First-principles data

EAM (force field) run on PtAg3 (I4/mmm) finished: Voigt–Reuss–Hill shear modulus = 45.15 GPa, modulus of elasticity (Hill average) = 122.8 GPa, elastic constant C11 = 180.7 GPa, elastic constant C12 = 125.6 GPa, elastic constant C13 = 130.5 GPa, elastic constant C33 = 183.1 GPa
MACE-MPA-0 (machine-learned potential) run on ordered Sr₀.₅Ca₀.₅Sn₂ (No. 10) finished: Voigt–Reuss–Hill shear modulus = 17.05 GPa, modulus of elasticity (Hill average) = 44.15 GPa, Poisson's ratio νH in the Hill approximation = 0.294, aggregate compressional wave velocity VP = 3.308 km s⁻¹, transverse wave speed cT in a polycrystalline solid = 1.786 km s⁻¹, θD from elastic constants = 188.6 K
EAM (force field) run on half-Heusler TiNiPb (F-43m) finished: Voigt–Reuss–Hill shear modulus = 7.46 GPa, modulus of elasticity (Hill average) = 21.74 GPa, elastic constant C11 = 116.8 GPa, elastic constant C12 = 70.07 GPa, elastic constant C44 = 2.59 GPa, Poisson's ratio νH in the Hill approximation = 0.458
PET-OMat-S (machine-learned potential) run on La₆In₂N (No. 225) finished: Voigt–Reuss–Hill shear modulus = 19.24 GPa, modulus of elasticity (Hill average) = 49.66 GPa, elastic constant C11 = 58.39 GPa, elastic constant C12 = 30.02 GPa, elastic constant C44 = 23.60 GPa, Poisson's ratio νH in the Hill approximation = 0.290